Simulation summary

| Formula | Symmetry | Case | Method | Remark | Result |
|---|---|---|---|---|---|
| rhombohedral KNbO3 | R3m | neutral O vacancy, 35-atom cell, from the pure elements | MACE-MPA-0 (machine-learned potential) | - | defect formation energy 4.19 eV |
| Ga2In2Se3Te | No. 156 | iodine on the tellurium site, 1 in every 4 substituted | PBE+D3(BJ) | - | lattice constant a 3.990 Å; lattice constant c 16.57 Å; mean distance from the doped site to its 3 nearest neighbours 2.815 Å; change in volume per atom 0.144 % |
| HgMg3O6Zn2 | No. 5 | (100) surface plane, 9.8-Å-thick slab | PBE0+D4 | - | electron affinity 3.77 eV |
| ZrGeO4 (zirconium germanate) | No. 65 | (010) surface plane, 6.7-Å-thick slab | DFT-PBE | doubtful: it includes the strain energy of another functional's geometry | surface energy 0.74 J/m2 |